| compound | space group | case | method | result | measured |
|---|---|---|---|---|---|
| ZnTe | P6422 | -2.4% uniaxial strain along [1-100] | DFT-PBEsol | calculated minimum direct band gap 0.639 eV | unstrained ZnTe (zinc blende, F-43m): band gap 2.25 eV |
| zinc-blende Si0.5Ge0.5 | - | - | DFT-HSE06 | calculated minimum direct band gap 2.665 eV | - |
| BeZn3Se4 | R3m | - | HISS+SOC | calculated minimum direct band gap 3.160 eV | - |
| Li2CdGeSe2Te2 | Fmm2 | -1% biaxial strain in the (010) plane | DFT-HSE06 | calculated minimum direct band gap 1.442 eV; ΔE vs. the undeformed cell 1.062 meV atom⁻¹; mean in-plane stress σ_∥ (positive = tensile) -0.618 GPa | - |
| wurtzite AlN | P63mc | -1% uniaxial strain along [0001] | DFT-PBEsol | calculated minimum direct band gap 4.076 eV | unstrained AlN (wurtzite, P63mc): band gap 6.2 eV (298 K) |
| Cs2CaCdP2 | P-4m2 | - | DFT-HSE06 | calculated minimum direct band gap 1.785 eV | - |
| Sc2GaN3 | Pmmn | on the lattice of Sc2AlN3 | B1WC | calculated minimum direct band gap 1.756 eV | - |
| BaB2GeO6 | R-3 | +1.5% uniaxial strain along [0001] | DD-RSH-CAM | calculated minimum direct band gap 8.844 eV | - |